Compound	Case	Method	Remark	Result
amorphous SiO<sub>2</sub> with 4.1 OH per 100 Å² of surface	reaction O-H* + Si2H6 → O-SiH2(SiH3)* + H2, 1.45 nm² cell, gas at 10 Pa	transition-state theory on HSE06-D3(BJ)//r2SCAN+rVV10	r2SCAN+rVV10 missed its lab check on sticking probabilities; one patch of a glass that a learned potential made; the slab has a lower form	Arrhenius activation energy referenced to the adsorbed state at 250 °C 1.49 eV; log k (base 10, k in s⁻¹) for the surface reaction from the adsorbed state at 250 °C -3.7; log10(k<sub>rev</sub>/s⁻¹) at 250 °C -10.8; lg of the reactive collision probability at the surface at 250 °C -13.8
β-Si<sub>3</sub>N<sub>4</sub>(0001) surface terminated with 6.0 OH nm⁻² and 6.0 NH nm⁻²	reaction O-H* + butanal → O-(butanal·H)*, 1.50 nm² cell, gas at 10 Pa	transition-state theory on r2SCAN+rVV10	this method missed its lab check on sticking probabilities; an unconfirmed saddle; the slab has a lower form; with estimated vibrations	Arrhenius activation energy referenced to the adsorbed state at 250 °C 0.83 eV; log10(ν / s⁻¹) of the reaction out of the adsorbed state at 250 °C 11.1; log k (base 10, k in s⁻¹) for the surface reaction from the adsorbed state at 250 °C 3.1; log10(k<sub>rev</sub>/s⁻¹) at 250 °C 4.6; base-10 logarithm of the per-site forward rate in s⁻¹ at 250 °C, assuming no reverse reaction -2.8